Computed values

A random solid solution of LuFe0.5Ni0.5O3 in Pnma, No. 62 was studied in r2SCAN+U, where its mean magnitude of m_s(Fe) inside atomic spheres equals 3.82 μB, its mean magnitude of m_s(Ni) inside atomic spheres equals 1.34 μB and its mean magnitude of m_s(O) inside atomic spheres equals 0.08 μB.

A random alloy of Sc0.75Mn0.25S in Fm-3m was studied in DFT-r2SCAN, where its mean magnitude of m_s(Mn) inside atomic spheres equals 4.18 μB.